We ran SevenNet-0 (machine-learned potential) on Cu2TlAlSe4 (space group I-42m) and found that its shear modulus (Hill average) is 14.61 GPa, its Young's modulus (Hill average) is 40.11 GPa, its elastic constant C11 is 63.99 GPa, its elastic constant C12 is 47.93 GPa, its elastic constant C13 is 46.22 GPa and its elastic constant C33 is 62.60 GPa.
We ran SevenNet-0 (machine-learned potential) on MnRhPtNi (space group Pmmm) and found that its shear modulus (Hill average) is 67.12 GPa, its Young's modulus (Hill average) is 174.9 GPa, its Poisson's ratio (Hill average) is 0.303, its longitudinal speed of sound in a polycrystal is 4.304 km/s, its transverse speed of sound in a polycrystal is 2.289 km/s and its elastic Debye temperature is 321.1 K.
We ran SevenNet-0 (machine-learned potential) on hexagonal HfN2SiTi4 (space group P-6m2, no. 187) and found that its shear modulus (Hill average) is 44.76 GPa, its Young's modulus (Hill average) is 121.3 GPa, its elastic constant C11 is 216.0 GPa, its elastic constant C12 is 113.1 GPa, its elastic constant C13 is 105.8 GPa and its elastic constant C33 is 180.0 GPa.
We ran PET-MAD-S 1.6 (machine-learned potential) on tetragonal strontium calcium antimonide (SrCaSb) (space group I4/mmm, no. 139) and found that its shear modulus (Hill average) is 26.52 GPa, its Young's modulus (Hill average) is 63.90 GPa, its elastic constant C11 is 64.93 GPa, its elastic constant C12 is 21.04 GPa, its elastic constant C13 is 17.05 GPa and its elastic constant C33 is 86.35 GPa.
When monoclinic ordered HgS0.75Te0.25 (space group Pm, no. 6) is calculated with Stillinger-Weber (force field), the shear modulus (Hill average) is 20.32 GPa, the Young's modulus (Hill average) is 54.80 GPa, the Poisson's ratio (Hill average) is 0.349, the longitudinal speed of sound in a polycrystal is 3.329 km/s, the transverse speed of sound in a polycrystal is 1.604 km/s and the elastic Debye temperature is 179.0 K.
When Fe14CoIn (space group Cmmm) is calculated with PET-OMat-S (machine-learned potential), the shear modulus (Hill average) is 70.13 GPa, the Young's modulus (Hill average) is 180.2 GPa, the Poisson's ratio (Hill average) is 0.285, the longitudinal speed of sound in a polycrystal is 5.334 km/s, the transverse speed of sound in a polycrystal is 2.924 km/s and the elastic Debye temperature is 422.9 K.
When Hf3Al (space group Pm-3n) is calculated with PET-OMat-S (machine-learned potential), the shear modulus (Hill average) is 55.85 GPa, the Young's modulus (Hill average) is 142.9 GPa, the elastic constant C11 is 219.5 GPa, the elastic constant C12 is 52.10 GPa, the elastic constant C44 is 42.38 GPa and the Poisson's ratio (Hill average) is 0.279.
We ran MACE-MPA-0 (machine-learned potential) on monoclinic Ag2CdSSe3Si (space group Cm, no. 8) and found that its shear modulus (Hill average) is 12.83 GPa, its Young's modulus (Hill average) is 35.22 GPa, its Poisson's ratio (Hill average) is 0.372, its longitudinal speed of sound in a polycrystal is 3.540 km/s, its transverse speed of sound in a polycrystal is 1.596 km/s and its elastic Debye temperature is 181.4 K.
When rhombohedral C3SiTa3Zr (space group R3m, no. 160) is calculated with MACE-MPA-0 (machine-learned potential), the shear modulus (Hill average) is 94.03 GPa, the Young's modulus (Hill average) is 247.7 GPa, the elastic constant C11 is 410.4 GPa, the elastic constant C12 is 152.2 GPa, the elastic constant C13 is 159.3 GPa and the elastic constant C33 is 294.5 GPa.
We ran MACE-MPA-0 (machine-learned potential) on trigonal hafnium aluminum oxide (Hf6Al2O) (space group P-3m1, no. 164) and found that its shear modulus (Hill average) is 63.94 GPa, its Young's modulus (Hill average) is 165.5 GPa, its elastic constant C11 is 214.7 GPa, its elastic constant C12 is 107.9 GPa, its elastic constant C13 is 81.43 GPa and its elastic constant C33 is 237.3 GPa.
We ran MACE-MPA-0 (machine-learned potential) on tetragonal BNi4Si (space group P4/mmm, no. 123) and found that its shear modulus (Hill average) is 51.71 GPa, its Young's modulus (Hill average) is 140.8 GPa, its Poisson's ratio (Hill average) is 0.361, its longitudinal speed of sound in a polycrystal is 5.892 km/s, its transverse speed of sound in a polycrystal is 2.748 km/s and its elastic Debye temperature is 413.4 K.
When AgInSeTe (space group R3m) is calculated with MACE-MPA-0 (machine-learned potential), the shear modulus (Hill average) is 9.23 GPa, the Young's modulus (Hill average) is 25.75 GPa, the elastic constant C11 is 58.38 GPa, the elastic constant C12 is 39.92 GPa, the elastic constant C13 is 29.18 GPa and the elastic constant C33 is 54.17 GPa.
When Mn2CoPd (space group P4/mmm) is calculated with PET-OMat-S (machine-learned potential), the shear modulus (Hill average) is 61.00 GPa, the Young's modulus (Hill average) is 161.4 GPa, the Poisson's ratio (Hill average) is 0.323, the longitudinal speed of sound in a polycrystal is 5.257 km/s, the transverse speed of sound in a polycrystal is 2.690 km/s and the elastic Debye temperature is 376.3 K.
We ran MACE-MPA-0 (machine-learned potential) on Rb2ScRuO6 (space group Fm-3m) (on the lattice of K2ScRuO6) and found that its shear modulus (Hill average) is 75.36 GPa, its Young's modulus (Hill average) is 193.2 GPa, its elastic constant C11 is 264.9 GPa, its elastic constant C12 is 88.75 GPa, its elastic constant C44 is 67.90 GPa and its Poisson's ratio (Hill average) is 0.282.
When rhombohedral titanium cobalt nickel silicide (Ti2CoNiSi2) (space group R3m, no. 160) is calculated with PET-OMat-S (machine-learned potential), the shear modulus (Hill average) is 40.74 GPa, the Young's modulus (Hill average) is 111.5 GPa, the elastic constant C11 is 222.8 GPa, the elastic constant C12 is 86.39 GPa, the elastic constant C13 is 113.5 GPa and the elastic constant C33 is 196.5 GPa.
When SrLaFeSnO6 (space group Pc) is calculated with PET-OMat-S (machine-learned potential) (remark: not the ground state), the shear modulus (Hill average) is 70.82 GPa, the Young's modulus (Hill average) is 183.4 GPa, the Poisson's ratio (Hill average) is 0.295, the longitudinal speed of sound in a polycrystal is 6.234 km/s, the transverse speed of sound in a polycrystal is 3.363 km/s and the elastic Debye temperature is 473.1 K.
We ran SevenNet-0 (machine-learned potential) on cubic OSY2Zr6 (space group Fm-3m, no. 225) and found that its shear modulus (Hill average) is 19.71 GPa, its Young's modulus (Hill average) is 55.60 GPa, its elastic constant C11 is 220.3 GPa, its elastic constant C12 is 45.36 GPa, its elastic constant C44 is 1.97 GPa and its Poisson's ratio (Hill average) is 0.411.
When tetragonal Nb3Ru4Ti intermetallic (space group I4/mmm, no. 139) is calculated with PET-OMat-S (machine-learned potential), the shear modulus (Hill average) is 71.51 GPa, the Young's modulus (Hill average) is 193.6 GPa, the elastic constant C11 is 308.9 GPa, the elastic constant C12 is 178.7 GPa, the elastic constant C13 is 178.0 GPa and the elastic constant C33 is 293.6 GPa.
We ran MACE-MPA-0 (machine-learned potential) on Mn5Ni6Al (space group Immm) and found that its shear modulus (Hill average) is 57.77 GPa, its Young's modulus (Hill average) is 154.2 GPa, its Poisson's ratio (Hill average) is 0.334, its longitudinal speed of sound in a polycrystal is 5.663 km/s, its transverse speed of sound in a polycrystal is 2.825 km/s and its elastic Debye temperature is 406.6 K.
When CuHfN2 (space group I41/amd) is calculated with PET-MAD-S 1.6 (machine-learned potential), the shear modulus (Hill average) is 96.87 GPa, the Young's modulus (Hill average) is 250.5 GPa, the elastic constant C11 is 477.0 GPa, the elastic constant C12 is 181.9 GPa, the elastic constant C13 is 140.8 GPa and the elastic constant C33 is 181.7 GPa.
We ran PET-MAD-S 1.6 (machine-learned potential) on RaAgSF (space group P4/nmm) and found that its shear modulus (Hill average) is 18.22 GPa, its Young's modulus (Hill average) is 48.70 GPa, its elastic constant C11 is 86.94 GPa, its elastic constant C12 is 27.71 GPa, its elastic constant C13 is 39.73 GPa and its elastic constant C33 is 61.48 GPa.
We ran DFT (PBEsol) on triclinic Cd2CuC10N4O8H14Cl4 (space group P-1, no. 2) and found that its shear modulus (Hill average) is 7.78 GPa, its Young's modulus (Hill average) is 20.41 GPa, its largest spin moment on one atom is 0.614 μB, its Poisson's ratio (Hill average) is 0.312, its longitudinal speed of sound in a polycrystal is 3.475 km/s and its transverse speed of sound in a polycrystal is 1.818 km/s.
When ZrTaW (space group Imma) is calculated with PET-OMAD-S (machine-learned potential), the shear modulus (Hill average) is 44.54 GPa, the Young's modulus (Hill average) is 122.8 GPa, the Poisson's ratio (Hill average) is 0.379, the longitudinal speed of sound in a polycrystal is 4.141 km/s, the transverse speed of sound in a polycrystal is 1.826 km/s and the elastic Debye temperature is 230.4 K.
When HfZr3Sn2As2 (space group P3m1) is calculated with SevenNet-0 (machine-learned potential), the shear modulus (Hill average) is 29.74 GPa, the Young's modulus (Hill average) is 81.42 GPa, the elastic constant C11 is 121.6 GPa, the elastic constant C12 is 83.24 GPa, the elastic constant C13 is 96.09 GPa and the elastic constant C33 is 153.7 GPa.